Calculated properties

* antifluorite K2O: r2SCAN (remark: without LO-TO splitting) maximum zone-center phonon frequency (no LO-TO splitting) 217 cm-1